First-principles data

crystal  space group  case  method  remark  result
OH-terminated amorphous HfO2 (6.7 OH nm⁻²)  -  HfI4 adsorbed on a full inhibitor layer of butylphosphonic acid (bound by BuPO3H2 + OH* → PC4H10O3* + H2O; 3.3 per nm²), less one molecule per cell,, 1.19 nm² supercell  transition-state theory on optB88-vdW//r2SCAN+rVV10  not checked against measurements; one patch of a glass that a learned potential made; with estimated vibrations  Arrhenius E_des for intact molecular desorption at 250 °C 1.53 eV; log10 of the first-order rate constant for molecular desorption in s⁻¹ at 150 °C -0.2; log10 of the first-order rate constant for molecular desorption in s⁻¹ at 250 °C 3.3; log10 of the first-order rate constant for molecular desorption in s⁻¹ at 350 °C 5.7
amorphous InGaZnO4 of low density (4.75 g/cm³)  -  Ga atom (with a share of the trapped electrons; neighbours O at 1.89, 1.90 and 2.03 Å; nearest metal In at 2.71 Å; 2.91 Å from the defect) at an O vacancy holding one H (charge -1; as H on metal; the missing O was bonded to 2 Ga and 1 Zn; nearest metals Zn at 1.7 Å, Ga at 1.7 Å, Ga at 2.9 Å, Ga at 3.5 Å and In at 3.8 Å)  r2SCAN ΔSCF  not checked against measurements; a learned potential made the glass; metals trap two of the electrons, and in HSE06 such forms are almost never as stable as charge +1; without the cell's charged background, about 0.2 eV higher per unit of positive charge  XPS chemical shift ΔEb of the Ga 2p level relative to its mean in the defect-free film -0.65 eV
OH-terminated amorphous SiO2 (4.1 OH nm⁻²)  -  reaction [C2H3O2]* + TiCl4 → Cl* + [C2H3O2]TiCl3 at a full inhibitor layer of acetic acid (bound by AcOH + OH* → C2H3O2* + H2O; 3.4 per nm²), less one molecule per cell,, 1.45 nm² supercell  rev-vdW-DF2//r2SCAN+rVV10  not checked against measurements; an unconfirmed saddle; one patch of a glass that a learned potential made; the slab has a lower form  saddle-point energy relative to the isolated reactants 0.72 eV; surface reaction barrier starting from the adsorbed state 1.39 eV
RuAl  No. 221  point defect Al_Ru  RPBE + defect scattering theory  not checked against measurements  residual resistivity per atomic percent in the dilute limit 7.25 μΩ cm per at.%
C2H6(a) → C2H5(a) + H(a) on the Mo(110) facet  -  -  harmonic transition-state theory on rev-vdW-DF2  this method missed its lab check on barriers  log10 kf(200 °C) in s⁻¹ 6.2; log10 kf(300 °C) in s⁻¹ 7.2; log10 kf(400 °C) in s⁻¹ 7.9; base-10 logarithm of the per-site reverse rate constant in s⁻¹ at 300 °C and unit coverages 1.6; log10 of the reaction probability per incident gas molecule at 300 °C -4.8
loss of a C atom from CNH2* to the Ru(0001) surface, leaving NH2* + C*  -  -  RPBE//rev-vdW-DF2  -  activation energy (Ea) relative to the adsorbed reactant state 1.38 eV
diamond cubic Si  Fd-3m  vacancy of Si next to interstitial F, charge -1, spin 1, about C3v symmetry, nucleus: Si with 3 Si at 2.33 to 2.36 Å, with the most spin, mean of 3 alike  PBEsol on HSE06 geometries  the isotropic part lacks core polarization  Si-29 contact hyperfine constant -179 MHz; anisotropic ²⁹Si hyperfine constant b (A∥ = a + 2b) -13.7 MHz
bare Ru(0001) versus amorphous SiO2 with 4.1 OH per nm²  -  initial uptake of (1-ethyl-1,4-cyclohexadiene)(ethylbenzene)ruthenium after the inhibitor bis(dimethylamino)dimethylsilane (100 Pa; a full layer wherever it stays), precursor at 10 Pa  transition-state theory on rev-vdW-DF2//r2SCAN+rVV10 (no better than guessing on published processes)  this method missed its lab check on sticking probabilities; first steps on ideal surfaces, not a film's selectivity; one patch of a glass that a learned potential made; the reference surface relaxed to a lower form; the slab has a lower form; this approach missed its lab check on selectivity; uptake on Ru(0001) is rough; uptake on SiO2 is rough  log10 of the relative uptake rate on Ru(0001) versus SiO2 at 150 °C 3.1; log10 of the relative uptake rate on Ru(0001) versus SiO2 at 250 °C 2.9